Calculated properties

MACE-MPA-0 (machine-learned potential) run on BaSrTi2O6 (space group #225) (remark: doubtful: the cell and its end members may not have kept one structure) finished: excess enthalpy over a mechanical mixture of I4/mcm SrTiO3 and I4/mcm BaTiO3 = 6.666 meV/atom